Cl-covered Mo(100) at a coverage of 5.1 Cl atoms/nm², starting from the clean surface, 0.79 nm² surface cell | r²SCAN+rVV10 (remark: a rebuilt layer, which a real surface needn't reach; from a provisional projection; r2SCAN+rVV10's magnetism here may be an artefact) | mean Cl-Mo ICOHP (added Cl bonded to 2 Mo) -2.60 eV | mean Cl-Mo bond order ICOBI (added Cl bonded to 2 Mo) 0.39